DFT results

Crystal; Symmetry; System; Theory; Remark; Result
tetragonal As1 Rh5 Ti1; P4/mmm; Rh-site Ru (11-fold site), on 1 of 20 sublattice sites; DFT-PBEsol; doubtful: the average over energy may be far from the value at the Fermi level itself, and can even change the other way; D(E) averaged from about 0.4 eV below to about 0.4 eV above E_F 0.853 states/eV per atom
tetragonal Nb3 Si2; P4/mbm; Si-site As, on 1 of 12 sublattice sites; DFT-r2SCAN; -; D(E) averaged from about 0.4 eV below to about 0.4 eV above E_F 0.558 states/eV per atom
tetragonal Co3 Fe4 Pd1; I41/amd; -; TM; -; "D(E) averaged from about 0.4 eV below to about 0.4 eV above E_F 0.809 states/eV per atom; electron spin polarization in an energy window around E_F -64.79 %; max. atomic spin moment m_s 2.824 Bohr magnetons"
1T-ZrTe2; P-3m1; -; DFT-r2SCAN; -; D(E) averaged from about 0.4 eV below to about 0.4 eV above E_F 0.234 states/eV per atom
Ge7C; Pm; Ga substituting for Ge (site 3 of 7), 1 in 28; HSE12s; -; D(E) averaged from about 0.4 eV below to about 0.4 eV above E_F 0.092 states/eV per atom
monoclinic Co3 Mo2 Rh3; Pm; -; DFT-r2SCAN; -; "D(E) averaged from about 0.4 eV below to about 0.4 eV above E_F 0.613 states/eV per atom; electron spin polarization in an energy window around E_F 2.56 %; max. atomic spin moment m_s 1.348 Bohr magnetons"
orthorhombic C1 Si4; Imm2; -; HSE12s; -; D(E) averaged from about 0.4 eV below to about 0.4 eV above E_F 0.036 states/eV per atom
tetragonal Ga2 Lu1 Ni2 Sc3; I4mm; -; BEEF-vdW; -; D(E) averaged from about 0.4 eV below to about 0.4 eV above E_F 0.637 states/eV per atom
tetragonal Al4 Co3 Pt1; P4/mmm; Al-site Zn, on 1 of 16 sublattice sites; DFT-r2SCAN; -; D(E) averaged from about 0.4 eV below to about 0.4 eV above E_F 0.453 states/eV per atom
cubic Ni1 V7; Im-3m; -; DFT-HSE06; -; D(E) averaged from about 0.4 eV below to about 0.4 eV above E_F 0.907 states/eV per atom
Hf1 S2 Se2 V1; -; nanosheet; DFT-PBEsol; -; "D(E) averaged from about 0.4 eV below to about 0.4 eV above E_F 0.500 states/eV per atom; electron spin polarization in an energy window around E_F 62.15 %; max. atomic spin moment m_s 1.027 Bohr magnetons"
NbMo11Al4; Amm2; neutral Mo vacancy (site 5 of 6), 32-atom cell; AM05; -; D(E) averaged from about 0.4 eV below to about 0.4 eV above E_F 0.589 states/eV per atom
rhombohedral Hf2 In1 N1; R-3m; N-site B, on 1 of 7 sublattice sites; SCAN+rVV10; -; D(E) averaged from about 0.4 eV below to about 0.4 eV above E_F 0.349 states/eV per atom
Nb1 S2; -; nanosheet; GFN1-xTB (tight binding); -; D(E) averaged from about 0.4 eV below to about 0.4 eV above E_F 0.903 states/eV per atom
cubic Cu1 Rh2 Zr1; Fm-3m; neutral Zr-on-Cu antisite, periodic cell with 32 atoms; optB86b-vdW; -; D(E) averaged from about 0.4 eV below to about 0.4 eV above E_F 0.470 states/eV per atom
orthorhombic P1 Pd2 Sn1; Pnma; P-site As, on 1 of 8 sublattice sites; HISS; -; D(E) averaged from about 0.4 eV below to about 0.4 eV above E_F 0.215 states/eV per atom
SrYPt2P2; P-3m1; neutral B interstitial, 24-atom cell; r2SCAN+SOC; -; D(E) averaged from about 0.4 eV below to about 0.4 eV above E_F 0.327 states/eV per atom
tetragonal Ba1 Bi1 P2 Pd4; P4/mmm; -; HISS; -; D(E) averaged from about 0.4 eV below to about 0.4 eV above E_F 0.436 states/eV per atom
monoclinic Bi4 In5 Sn2; P2/m; -; DFT-HSE06; -; D(E) averaged from about 0.4 eV below to about 0.4 eV above E_F 0.435 states/eV per atom
orthorhombic As1 Au4 Ge3 Sr2; C222; -; DFT-r2SCAN; -; D(E) averaged from about 0.4 eV below to about 0.4 eV above E_F 0.363 states/eV per atom
ScTe; P63/mmc; (11-20) surface, 10.2 Å film; DFT-PBEsol; -; D(E) averaged from about 0.4 eV below to about 0.4 eV above E_F 0.838 states/eV per atom
trigonal C1 Sc2; P-3m1; -; DFT-HSE06; -; D(E) averaged from about 0.4 eV below to about 0.4 eV above E_F 0.552 states/eV per atom
W3RhB3; Cmcm; neutral W vacancy (4-fold site), 42-atom cell; HISS; -; D(E) averaged from about 0.4 eV below to about 0.4 eV above E_F 0.297 states/eV per atom
WVS3Te; P3m1; As substituting for S (site 5 of 6), 1 in 18; DFT-PBEsol; -; "D(E) averaged from about 0.4 eV below to about 0.4 eV above E_F 0.368 states/eV per atom; electron spin polarization in an energy window around E_F -11.96 %; M_tot per cell 2.365 Bohr magnetons; max. atomic spin moment m_s 0.863 Bohr magnetons"
monoclinic ordered Ca2IrRhAl0.5Ga0.5; C2; -; HSE12s; -; D(E) averaged from about 0.4 eV below to about 0.4 eV above E_F 0.338 states/eV per atom
La4InTe3; I4/mmm; neutral Te vacancy (site 1 of 2), 32-atom cell; HSE12s; -; D(E) averaged from about 0.4 eV below to about 0.4 eV above E_F 0.433 states/eV per atom
monoclinic C7 Ge1 Si7 Sn1; Cm; -; SG4; -; D(E) averaged from about 0.4 eV below to about 0.4 eV above E_F 0.077 states/eV per atom
monoclinic C7 Mo1 Ta6; C2/m; -; TM; -; D(E) averaged from about 0.4 eV below to about 0.4 eV above E_F 0.333 states/eV per atom
rhombohedral In1 Pt4 Sc3; R-3m; neutral missing Sc atom (14-fold site), periodic cell with 32 atoms; DFT-PBEsol; -; D(E) averaged from about 0.4 eV below to about 0.4 eV above E_F 0.508 states/eV per atom
monoclinic Ag7 Cu2 In3; Pm; In-site Sn (12-fold site), on 1 of 9 sublattice sites; DFT-PBEsol; -; D(E) averaged from about 0.4 eV below to about 0.4 eV above E_F 0.296 states/eV per atom
Pd6Sn2P; P31m; neutral C interstitial, 27-atom cell; DFT-r2SCAN; -; D(E) averaged from about 0.4 eV below to about 0.4 eV above E_F 0.335 states/eV per atom
monoclinic Pd4 Y1 Zn8; C2/m; neutral missing Zn atom (site 2 of 4), periodic cell with 26 atoms; SG4; -; D(E) averaged from about 0.4 eV below to about 0.4 eV above E_F 0.437 states/eV per atom